Computed values

When Fr2ZnCdSbAs (Cm, No. 8) is calculated with PBEsol, the mean atomic volume is 35.7 Å³/atom.